Computed values

- Ge(001)-(2×1) slab with the remaining surface sites passivated by hydrogen, band of the umbrella of GeH3 bonded to Ge (2 modes per cell) at the reacting site after the step Ge2H6(g) → GeH3* + GeH3* (at the two atoms of one dimer (bare Ge and bare Ge)), supercell cross-section 2.6 nm²: r2SCAN+rVV10 (remark: not checked against measurements; the product may have lower forms) infrared intensity I_⊥ (per cell, field perpendicular to the surface plane) 180 km/mol
- monolayer H-MoTe2 on a polar monolayer of α-In2Se3-type Ga2Te3, 2×2 on √3×√3 cells, rotated by 30°, the polar layer strained to fit, the polar layer's dipole away from H-MoTe2, which lies on its sixfold side: rev-vdW-DF2 with spin-orbit coupling (remark: not checked against measurements; rough, as the gap is nearly or fully closed) VBM relative to the vacuum level above, at Γ of the folded supercell Brillouin zone -4.897 eV, share of the VBM partial charge density in layer 1 from the bottom 100 %, share of the VBM partial charge density in layer 2 from the bottom 0.00 %, conduction band minimum relative to the vacuum above (at 0.13 of the way from M to K in the supercell's folded zone) -4.936 eV, share of the CBM partial charge density in layer 1 from the bottom 95 %, share of the CBM partial charge density in layer 2 from the bottom 5 %
- bare W(110), W atom (in F4W; bonded to 4 F, and to W of the surface) of the adsorbed product of the step WF5* → WF4* + F* (earlier: WF6 dissociates at its bond to F), coverage 0.88 per nm²: r2SCAN+rVV10 (remark: the product may have lower forms) smallest bonded W–F distance 1.85 Å, maximum bond distance r_max(W–F) 1.99 Å, tungsten–tungsten bond length to the surface 2.51 Å, vertical offset Δz from the highest non-H atom of the pre-adsorption surface 2.1 Å
- Nb in place of one Si atom 3.2 Å below the Si-terminated Mo3Si(110) surface: RPBE on rescaled rev-vdW-DF2 geometries (remark: the same calculation in rev-vdW-DF2 missed its lab check on pure metals) E_sub (Nb replacing Si, solid Nb and Si as references) 1.89 eV
- hydrogenated amorphous silicon carbonitride (SiCN:H) with 21% H (modelled as Si46N32C26H28), one Xe atom, at one cell's bottleneck, in a ring of 11 Si, 4 C and 7 N atoms, centred 1.66 Å from the nearest atom of the undisturbed glass, closest contact Xe to H 2.37 Å: rev-vdW-DF2 on r2SCAN+rVV10 geometries (remark: not checked against measurements; the glass is a bond-switching model; counted from a lower form of the glass) permeation energy barrier ΔE_perm (top of the easiest pathway through the glass, with the free gas as zero) 3.90 eV, diffusion barrier (highest point on the lowest-barrier path through the glass, relative to the lowest-energy site) 4.23 eV
- monoclinic HfO2(-111), initially bare, with O replaced by 2 Cl at 0.8 per nm², recoil ejection of HfCl2 from the surface, 17.1 eV recoil along the outward surface normal applied to HfCl2 as a unit, bridging ligands included, 5 Hf-O and 3 Cl-Hf surface bonds, Hf 1.77 Å beneath the topmost atom, 1.31 nm² supercell, T = 0 K, single MD trajectory, fragment taken as the kicked atoms with any ligands carried along, less any that detached: r2SCAN molecular dynamics (remark: may be off, as the trajectory didn't conserve energy well) sphere-integrated spin magnetization of the escaping fragment at 15.32 fs 0.00 μB, sphere-integrated spin magnetization of the escaping fragment at 31.73 fs 0.00 μB, sphere-integrated spin magnetization of the escaping fragment at 49.63 fs 0.00 μB, sphere-integrated spin magnetization of the escaping fragment at 70.63 fs 0.00 μB, sphere-integrated spin magnetization of the escaping fragment at 94.74 fs 0.00 μB, sphere-integrated spin magnetization of the escaping fragment at 125.02 fs 0.00 μB
- stibnite Sb2S3 (space group Pnma), substitutional Si impurity at the S site, substitutional on Wyckoff letter c (multiplicity 4), antimony coordination number 3, mean neighbour distance 2.75 Å: r2SCAN+rVV10 with HSE06 band edges (4+/0) thermodynamic transition level above the valence band edge 1.18 eV, (4+/0) thermodynamic transition level below the conduction band edge 0.65 eV, (0/2−) thermodynamic transition level above the valence band edge 1.28 eV, (0/2−) thermodynamic transition level below the conduction band edge 0.55 eV
- ZrB2 (space group P6/mmm), Cl interstitial defect, P_HCl = P_H2 = 1 bar, solid solution only, compounds not considered: r2SCAN+rVV10 on rescaled r2SCAN geometries (remark: not checked against measurements) log10 of the chlorine solubility (atoms per host atom) at 100 °C -166.1, log10 of the chlorine solubility (atoms per host atom) at 400 °C -94.5, log10 of the chlorine solubility (atoms per host atom) at 800 °C -61.3
- surface reaction MoF6_ad → MoF5_ad + F_ad on Si-terminated MoSi2(112) (tetragonal phase) in the presence of 4.8 coadsorbed I per nm², cell cross-section 1.24 nm^2: rev-vdW-DF2 (remark: this method missed its lab check on clean surfaces' barriers; the surface itself rearranges; the layer rearranges into a higher form than its reference, and a lower one may exist; any barrier to entering the layer is left out) E_a,app (from the gas-phase reactant) -0.78 eV
- N-doped γ-InSe (space group R3m), 6.25% N on the Se sublattice, 1.1×10²¹ cm⁻³, bulk layered crystal, periodic array of neutral dopants, site bound to 3 In within the top half of its layer (z axis), at the pristine r2SCAN+rVV10 lattice, dopant on a 3m site, spin-orbit coupling not included: r2SCAN on r2SCAN+rVV10 geometries (remark: not checked against measurements; another form is close in energy, and other methods may prefer it; its carriers are neither clearly free nor bound; the valence band edge is ill-defined) energy of the lowest minority-spin VBM-derived level relative to the undoped VBM -0.684 eV, spectral weight of the lowest-lying minority-spin level derived from the valence-band edge 27 %, shift due to doping of the second-lowest minority-spin level arising from the splitting of the valence band maximum (VBM) 0.353 eV, spectral weight of the second-lowest VBM-derived level (minority spin) 64 %
- excess Sn atom in non-crystalline TiN, inserted into the largest voids, then relaxed, average over sites: PBEsol on r2SCAN geometries (remark: the same calculation in r2SCAN missed its lab check; a learned potential made the glass; the glass settled further at some sites; an estimate, as the glass settled further at some sites; single hops understate the barrier to diffusion) solution energy at the saddle point of the lowest-barrier hop, relative to bulk Sn 4.10 eV
- monoclinic ZrO2 (space group P21/c), Ge on Zr's site next to La on Zr's site, charge 0, spin 1/2, about C1 symmetry, nucleus: Zr with 7 O at 2.06 to 2.21 Å, 2.18 Å from the atom with the most spin: DD-PBE0 on HSE06 geometries (remark: a lower, rearranged state exists) C_Q(⁹¹Zr) -25.8 MHz, atomic spin population (Voronoi partitioning) -0.006 electrons
- GaAs, vacant As site paired with a substitutional Be impurity at the Ga site, charge 0, atom: Be with 3 As at 2.21 Å, part of the defect: HSE06 ΔSCF on r2SCAN geometries (remark: such values missed their lab check, which had only other elements; one k-point can split like atoms by about 0.3 eV) Be 1s XPS chemical shift vs. Be on the Ga site (q = -1) 0.78 eV
- bare α-Al2O3(0001), band of the torsion of CH3 bonded to Si (mixed with the motion of the slab's own bonds; the higher in wavenumber of 2 such; one mode per cell) at the reacting site after the step SiMe3Cl → SiMe3* + Cl*, 1.4 nm² cell: rev-vdW-DF2 (remark: not checked against measurements; other bonds also changed, which the equation doesn't show; the product may have lower forms; less sure, as it couples to atoms that were held) infrared intensity I_⊥ (per cell, field perpendicular to the surface plane) 13 km/mol
- aqueous [Mn(C4H5O6)(H2O)4]⁺, octahedral, sextet, ligand bound by 1 alcohol OH and 1 carboxyl O, protonated at alcohol O, carboxyl O and coordinated alcohol O; ligand, in any protonation state: L-tartrate: ωB97M-V/SMD//B3LYP-D4 with no outer waters Mn–O(carboxyl) Wiberg bond index 0.20, Wiberg bond order between Mn and the ligand's alcohol OH 0.12, minimum Mn–water Wiberg bond order 0.15, largest Mn–water Wiberg bond order 0.16
- uncharged 180° domain wall in an SnS-type monolayer of Sn2SSe (Sn and S above, Sn and Se below), started on a row with an upper metal, two walls per 6 cells: LDA (remark: not checked against measurements; the wall may be at a saddle, and functionals differ widely) domain wall energy (negative if stripe domains are favored) 7.63 meV/Å, polar displacement ratio u_max/u_0 (peak between walls over uniform layer) 0.45
- amorphous In-Ga-Zn oxide (In:Ga:Zn = 1:1:2), O atom (bonded to 1 In, 1 Ga and 1 Zn; to 2 In, 1 Ga and 1 Zn without the defect; 1.81 Å from the defect) at an O vacancy (charge +2; the missing O was bonded to 1 In, 1 Ga and 1 Zn; nearest metals In at 2.2 Å, Ga at 2.3 Å, Zn at 2.4 Å, Zn at 3.2 Å and Zn at 3.3 Å): r²SCAN (remark: such values missed their lab check; a learned potential made the glass) electric quadrupole coupling constant C_Q of the O-17 nucleus 4.42 MHz, η (EFG) 0.76
- 1L-WS2, one impact of a neutral 25 eV H atom, along the surface normal, projectile path 0.49 Å from S at the top and 1.42 Å from W 1.6 Å down from the top, 0 K slab, depths from the highest atom of the host, negative above it: r2SCAN molecular dynamics (remark: the pseudopotentials make the closest collision's repulsion too low; one trajectory, not a mean) ΔE_pot at 72.7 fs 4.97 eV, ΔE_pot at 565.3 fs 5.33 eV
- aqueous Ti(OH)3-OTi(OH)3 + H2O2 reaction (Ti–O cleaved, etchant O–O bond preserved, TiO2 cluster model), 3 additional explicit waters, etchant concentration 1 mol L⁻¹, via initial coordination of the entering ligand to the metal, not the lowest route located: ωB97M-V/SMD//B3LYP-D4 (remark: this method missed its lab check; the metal has fewer neighbors than in many solids, so may react far more easily than its film; the metal may hold too few waters; ωB97M-V's barriers on metals are below measured ones; forms with a further bridge, which can be much lower, were left out) Gibbs energy of activation at 25 °C taken as the largest increase from the reactants or any preceding minimum 50.7 kJ mol⁻¹
- β-Ga2O3, vacant O site paired with a substitutional In impurity at the Ga site, charge +1, spin 1/2, on the Ga site with 4 O at a mean 1.84 Å and the O site with 3 Ga at a mean 1.91 Å, about Cs symmetry, nucleus: Ga with 4 O at 1.82 to 1.92 Å, 5.6 Å from the atom with the most spin: HSE06 (remark: this charge is never the stable one) e²qQ/h for ⁶⁹Ga 24.1 MHz, quadrupole asymmetry parameter 0.28, atomic spin population (Voronoi partitioning) 0.003 electrons, site-projected net spin of s character (PAW sphere) 0.001 electrons, spin-up minus spin-down p occupation in the atom's PAW sphere 0.001 electrons
- cubic Y2O3 (space group Ia-3), Hf on Y's site next to Zr on Y's site, charge 0, on the Y site with 6 O at 2.25 to 2.33 Å: r²SCAN (remark: such values missed their lab check) initial-state ΔBE(O 1s) vs. defect-free crystal (single atom at r = 1.3 Å from defect center) -0.01 eV, initial-state ΔBE(O 1s) vs. defect-free crystal (single atom at r = 2.6 Å from defect center) 0.24 eV, average change in oxygen 1s binding energy from its perfect-crystal value for 2 atoms 2.7 Å from the defect center (initial-state approximation) 0.30 eV, initial-state O 1s core-level binding-energy shift relative to the perfect crystal (single atom 2.8 Å from the defect center, lower value of the 2 inequivalent sites at that distance) 0.08 eV, O 1s BE shift vs. defect-free bulk in the initial-state approximation (single atom 2.8 Å from the defect centre, higher-valued of 2 environments at this distance) 0.37 eV, average change in oxygen 1s binding energy from its perfect-crystal value for 2 atoms 3.1 Å from the defect center (initial-state approximation) 0.29 eV
- gaseous MoO, name: molybdenum monoxide: B2GP-PLYP-D3(BJ)//ωB97X-D3(BJ) (remark: this method's mean absolute error is over its lab check's limit; a ground state's spin is unsure) AEA 1.05 eV
- InGaZnO4 (space group P2/m), Zn-on-Ga antisite paired with a Ga-on-Zn antisite, cation-ordered structure, total magnetic moment 1 μB for q = +1 and 0 μB for q = 0, metastable configuration at q = 0: HISS (remark: this method missed its lab check) (1+/0) thermodynamic transition level above the valence band edge 0.78 eV, (1+/0) thermodynamic transition level below the conduction band edge 3.26 eV
- clean 2×1-reconstructed Si(001) surface, band of the Si-C stretch of CH3 bonded to Si (one mode per cell) at the reacting site after the step SiH3CH3(g) → SiH2CH3* + H* (at the two atoms of one dimer (bare Si and bare Ge)), supercell cross-section 2.4 nm²: PBEsol (remark: not checked against measurements; the product may have lower forms) infrared intensity I_⊥ (per cell, field perpendicular to the surface plane) 10 km/mol
- (101) surface of α-cristobalite SiO2 with 4.9 Q³ silanols per nm², reaction Ga-O-H* + AlMe3 → Ga-O-AlMe2* + CH4 (next cycle's ligand exchange; following O-H* + GaMe3 → O-GaMe2* + CH4 and then O-GaMe2* + H2O → O-GaMe(OH)* + CH4 and then O-GaMe(OH)* + H2O → O-Ga(OH)2* + CH4; the grafted Ga is bonded to one O and one OH of the surface), slab area 1.63 nm² per cell: r2SCAN+rVV10 (remark: the starting surface has a lower form) TS bond length of the new H-C bond 1.49 Å, TS bond length of the new Al-O bond 1.83 Å, saddle-point distance R(O···H) of the bond broken in the reaction 1.19 Å, saddle-point distance R(Al···C) of the bond broken in the reaction 2.13 Å, lower bound on the magnitude of the TS imaginary frequency 1147 cm⁻¹
- clean Mo(110), ordered monolayer of the amine C6H7N (R-NH2 → RNH2*, R = phenyl), 3.58 molecules/nm², 1 per cell: rev-vdW-DF2 (remark: not checked against measurements; a ring has leant over, and binds through its carbons) SAM formation energy per molecule vs the unfunctionalized surface and gas-phase precursor (negative if exothermic) -1.52 eV, area-normalised energy of reaction between the uncoated substrate and the vapour (negative when exothermic) -5.4 eV/nm²
- gaseous Cr(CO)4(OH2)⁺, quartet, cation of: aquatetracarbonylchromium: r2SCAN-D4//ωB97X-D3(BJ) (remark: a ground state's spin is unsure) change in electronic energy from quartet to doublet -0.10 eV, E(sextet) − E(quartet) 0.89 eV
- an O vacancy near the interface of amorphous Y2O3 on amorphous SiO2, 0.7 Å into the amorphous Y2O3 from interface 1, at a site bonded to 1 Si + 3 Y, Fermi level at the VBM of amorphous Y2O3, against O2 molecules: r²SCAN (remark: one site in one model; not checked against measurements) formation energy for a defect charge of 0 6.21 eV
- decomposition of CH3OH* to CH3O* + H* over Ru(0001) in the presence of coadsorbed cyclopentadienyl (Cp) at 1.3 nm⁻², cell cross-section 1.59 nm^2: harmonic transition-state theory on optB88-vdW//rev-vdW-DF2 (remark: the same calculation in rev-vdW-DF2 missed its lab check on clean surfaces' barriers; any barrier to entering the layer is left out) log10(reaction probability per collision from the gas) at 300 °C, site blocking by the layer ignored -1.4
- ferroelectric LiTaO3, Ag interstitial defect: r²SCAN (remark: a lower state may be missing; the spin is unsure) no. of unpaired e⁻ (charge 0) 1
- gaseous Ti(NH2)2(NMe2), name: diamido(dimethylamido)titanium: G0W0@ωB97X-D3(BJ)//ωB97X-D3(BJ) (remark: not checked against measurements) E_B of occupied level 7 (numbered from the HOMO, degenerate levels grouped) 13.1 eV, E_B of occupied level 8 (numbered from the HOMO, degenerate levels grouped) 13.8 eV, E_B of occupied level 9 (numbered from the HOMO, degenerate levels grouped) 15.0 eV, E_B of occupied level 10 (numbered from the HOMO, degenerate levels grouped) 15.4 eV, E_B of occupied level 11 (numbered from the HOMO, degenerate levels grouped) 15.7 eV, E_B of occupied level 12 (numbered from the HOMO, degenerate levels grouped) 15.9 eV
- elementary step SiH3CH3* → CH3* + SiH3* over the Co/Si termination of CoSi(100) after deposition of 20.5 Co atoms per nm², cell cross-section 1.17 nm^2: harmonic transition-state theory on RPBE//rev-vdW-DF2 (remark: the path may rise further; only an estimate, as no saddle converged; further bonds break past the saddle) log10 of the reactive uptake coefficient per gas-surface collision at T = 300 °C 0.0